Calculated properties

We ran DFT-r2SCAN on Cs2CoO4 (cesium cobalt oxide) (space group #62) and found that its maximum local magnetic moment is 1.55 μ_B, its μ_0M_s is 0.00 T and its energy change from FM to the most stable non-FM ordering is -6.8 meV per magnetic atom.

When V3Se3I (space group P3m1) is calculated with r²SCAN+D4 (remark: the magnetic order is undecided), the maximum local magnetic moment is 2.40 μ_B and the μ_0M_s is 0.00 T.

When Ge47SiTi47V (space group #6) is calculated with DFT-r2SCAN (remark: the magnetic order is undecided), the maximum local magnetic moment is 1.03 μ_B, the μ_0M_s is 0.00 T and the magnitude of the spin polarisation of the Fermi-level density of states is 8 %.

When Cu9MnRbS13Sb4Zn (space group #5) is calculated with DFT-HSE06 (remark: the magnetic order is undecided), the maximum local magnetic moment is 4.26 μ_B, the μ_0M_s is 0.10 T and the energy change from FM to the most stable non-FM ordering is -0.2 meV per magnetic atom.